Calculated properties

Q: What does HSE06 give for a substitutional Mg impurity at the Hf site (Mg_Hf) in monoclinic HfO2 (space group P2_1/c, monoclinic) (charge -1, spin 1/2, about C1 symmetry, nucleus: O with 2 Hf at 2.16 to 2.23 Å and 1 Mg at 2.17 Å, with the most spin) (remark: this charge is never the stable one)?
A: The principal component of A(¹⁷O) with the smallest absolute value is 82.3 MHz, the intermediate-magnitude principal value of the ¹⁷O hyperfine tensor is 83.0 MHz, the ¹⁷O principal hyperfine coupling constant (largest in magnitude) is -298 MHz and the core-polarisation term of the isotropic ¹⁷O HFCC is 108 MHz.

Q: What does HSE06 give for a C–Ga defect pair (C_O–Ga_Si) in α-quartz SiO2 (charge -1, spin 1, about C1 symmetry, nucleus: O with 2 Si at 1.61 to 1.62 Å, 2.81 Å from the atom with the most spin)?
A: The principal component of A(¹⁷O) with the smallest absolute value is -6.71 MHz, the intermediate-magnitude principal value of the ¹⁷O hyperfine tensor is -7.39 MHz, the ¹⁷O principal hyperfine coupling constant (largest in magnitude) is -14.6 MHz and the core-polarisation term of the isotropic ¹⁷O HFCC is 2.02 MHz.

Task: estimate the HSE06 result for Al on Zr's site in HfZrO4 (space group Pc) (polar orthorhombic phase, Hf and Zr in alternate (001) planes, charge 0, spin 1/2, about C1 symmetry, nucleus: O with 1 Al at 1.99 Å, 1 Zr at 2.04 Å and 1 Hf at 2.15 Å, 2.45 Å from the atom with the most spin) (remark: a lower, rearranged state exists).
Answer: principal component of A(¹⁷O) with the smallest absolute value -3.26 MHz, intermediate-magnitude principal value of the ¹⁷O hyperfine tensor -3.65 MHz, ¹⁷O principal hyperfine coupling constant (largest in magnitude) -57.5 MHz and core-polarisation term of the isotropic ¹⁷O HFCC 15.1 MHz

Task: estimate the HSE06 result for a Zn–H defect pair (Zn_In–H_i) in bixbyite In2O3 (space group Ia-3, cubic) (charge +1, spin 1/2, on the In site with 6 O at a mean 2.19 Å, about C1 symmetry, nucleus: O with 3 In at 2.16 to 2.27 Å, with the most spin).
Answer: principal component of A(¹⁷O) with the smallest absolute value 74.0 MHz, intermediate-magnitude principal value of the ¹⁷O hyperfine tensor 74.6 MHz, ¹⁷O principal hyperfine coupling constant (largest in magnitude) -289 MHz and core-polarisation term of the isotropic ¹⁷O HFCC 105 MHz

Q: What does HSE06 give for Ga on Al's site in α-Al2O3 (space group R-3c) (charge -1, spin 1/2, about C3 symmetry, nucleus: O with 3 Al at 1.81 to 1.92 Å, 2.26 Å from the atom with the most spin, mean of 3 alike) (remark: this charge is never the stable one)?
A: The principal component of A(¹⁷O) with the smallest absolute value is -47.6 MHz, the intermediate-magnitude principal value of the ¹⁷O hyperfine tensor is -47.6 MHz, the ¹⁷O principal hyperfine coupling constant (largest in magnitude) is -63.9 MHz and the core-polarisation term of the isotropic ¹⁷O HFCC is 3.45 MHz.

Q: What does HSE06 give for a substitutional Ge impurity at the Hf site (Ge_Hf) in hafnon (HfSiO4) (charge -1, spin 1/2, about C2v symmetry, nucleus: O with 1 Si at 1.63 Å, 1 Ge at 2.07 Å and 1 Hf at 2.23 Å, 2.07 Å from the atom with the most spin, mean of 2 alike) (remark: this charge is never the stable one)?
A: The principal component of A(¹⁷O) with the smallest absolute value is -89.9 MHz, the intermediate-magnitude principal value of the ¹⁷O hyperfine tensor is -90.3 MHz, the ¹⁷O principal hyperfine coupling constant (largest in magnitude) is -128 MHz and the core-polarisation term of the isotropic ¹⁷O HFCC is 9.07 MHz.

Q: What does HSE06 give for a vacancy–H defect pair (V_Zn–H_i) in zincite (ZnO) (charge 0, spin 1/2, about C1 symmetry, nucleus: O with 3 Zn at 1.90 to 1.91 Å, 3.46 Å from the atom with the most spin, mean of 2 alike)?
A: The principal component of A(¹⁷O) with the smallest absolute value is 0.23 MHz, the intermediate-magnitude principal value of the ¹⁷O hyperfine tensor is 0.25 MHz, the ¹⁷O principal hyperfine coupling constant (largest in magnitude) is -9.73 MHz and the core-polarisation term of the isotropic ¹⁷O HFCC is 2.75 MHz.

Q: What does HSE06 give for F on O's site next to interstitial H in monoclinic ZrO2 (space group P21/c) (charge +1, spin 1/2, on the O site with 3 Zr at a mean 2.09 Å, about C1 symmetry, nucleus: O with 4 Zr at 2.11 to 2.31 Å, 2.11 Å from the atom with the most spin) (remark: this charge is never the stable one)?
A: The principal component of A(¹⁷O) with the smallest absolute value is 6.32 MHz, the intermediate-magnitude principal value of the ¹⁷O hyperfine tensor is 8.58 MHz, the ¹⁷O principal hyperfine coupling constant (largest in magnitude) is -14.9 MHz and the core-polarisation term of the isotropic ¹⁷O HFCC is 3.96 MHz.

Q: What does HSE06 give for a substitutional Cu impurity at the Ti site (Cu_Ti) in rutile (TiO2) (charge +2, spin 5/2, about C1 symmetry, nucleus: O with 3 Ti at 1.91 to 2.03 Å, 3.51 Å from the atom with the most spin, mean of 2 alike) (remark: a lower, rearranged state exists)?
A: The principal component of A(¹⁷O) with the smallest absolute value is 0.25 MHz, the intermediate-magnitude principal value of the ¹⁷O hyperfine tensor is -0.56 MHz, the ¹⁷O principal hyperfine coupling constant (largest in magnitude) is -2.88 MHz and the core-polarisation term of the isotropic ¹⁷O HFCC is 0.94 MHz.

Task: estimate the HSE06 result for a substitutional P impurity at the O site (P_O) in InGaZnO4 (space group P2/m, monoclinic) (Ga and Zn ordered in rows, charge +2, spin 1/2, on the O site with 2 Ga and 2 Zn at a mean 2.03 Å, about C1 symmetry, nucleus: O with 2 Ga at 1.94 to 1.96 Å and 2 Zn at 1.99 to 2.07 Å, 3.26 Å from the atom with the most spin) (remark: this charge is never the stable one).
Answer: principal component of A(¹⁷O) with the smallest absolute value -14.6 MHz, intermediate-magnitude principal value of the ¹⁷O hyperfine tensor -14.6 MHz, ¹⁷O principal hyperfine coupling constant (largest in magnitude) -38.5 MHz and core-polarisation term of the isotropic ¹⁷O HFCC 6.50 MHz